First-principles data

crystal, symmetry, system, method, remark, ΔE (vs. Cmmm phase) [meV atom⁻¹]
B2 FeCo, -, -, PBE+rVV10L, doubtful: it includes the strain energy of another functional's geometry, -86.01
Fe-Ni compound FeNi2, I4/mmm, -, EAM (force field), -, 10.59
Mo-Mn compound MoMn, R-3m, -, MACE-MPA-0 (machine-learned potential), not the ground state, 212.7
VSi (vanadium silicide), F-43m, -, PBE+D2, doubtful: it includes the strain energy of another functional's geometry, 1413
ordered Mg0.75Zn0.25O, R-3m, -, MACE-MPA-0 (machine-learned potential), -, 4.54
BiTaO4 (bismuth tantalum oxide), I41/a, -, GGA-PBE, doubtful: it includes the strain energy of another functional's geometry, -99.36
TiSi (titanium silicide), Cmmm, relaxed from orthorhombic Amm2, TPSS, doubtful: it includes the strain energy of another functional's geometry, -0.51
Ag-Zr compound AgZr2, I4/mmm, -, MEAM (force field), -, -46.91
ordered Ga0.5Al0.5, Pm-3m, -, LDA, doubtful: it includes the strain energy of another functional's geometry, 53.83
Co-Ag compound CoAg, Pm-3m, -, EAM (force field), -, -13.44
AuAl, Pm-3m, -, AM05, doubtful: it includes the strain energy of another functional's geometry, 8.07
Cd-In compound CdIn, R-3m, -, LAK, doubtful: it includes the strain energy of another functional's geometry, -6.04
Nb2O5 (niobium oxide), I4/mmm, -, SevenNet-0 (machine-learned potential), -, 87.22
VW, R-3m, -, WC, doubtful: it includes the strain energy of another functional's geometry, 374.9